crystal; space group; functional; magnetization M [μB per atom]
As2NH3I4; P1; r2SCAN+D4; 0.0